hydroxylated (0001) surface of wurtzite ZnO with 5.6 bridging OH groups per nm², In atom (in C2H7InNO; bonded to O and N, and to 2 O of the surface) of the adsorbed product of the step O-In(NMe2)2* + H2O → O-In(NMe2)(OH)* + HNMe2 (earlier: In(NMe2)3 monomer binds at O-H and loses NMe2 as HNMe2), 0.92 nm⁻² coverage by r²SCAN+rVV10 (remark: the slab has an unscreened polarization field; the product may have lower forms) → indium–oxygen bond length 2.01 Å, indium–nitrogen bond length 2.21 Å, min. In-O bond length (to surface) 1.98 Å, longest In–O bond length to the surface 2.14 Å, Δz above the uppermost heavy atom of the adsorbate-free surface 1.6 Å